First-principles data

- K6NaCu7Te7 (P63/m): the study of doping limits (r2SCAN+rVV10, against HSE06's band edges) p-type doping limit above the valence-band top -0.87 eV, n-type doping limit below the conduction-band bottom 1.35 eV
- NiAs-type magnesium telluride: the study of doping limits (r2SCAN+rVV10, against HSE06's band edges) p-type doping limit above the valence-band top -0.30 eV, n-type doping limit below the conduction-band bottom -0.52 eV
- Hf2GeAsS4 (P-3m1): the study of doping limits (r2SCAN+rVV10, against HSE06's band edges) p-type doping limit above the valence-band top -0.09 eV, n-type doping limit below the conduction-band bottom -0.48 eV
- MgAl4SiAs6 (I-42d): the study of doping limits (r2SCAN, against HSE06's band edges) p-type doping limit above the valence-band top 0.86 eV, n-type doping limit below the conduction-band bottom 0.72 eV, lower doping limit 0.72 eV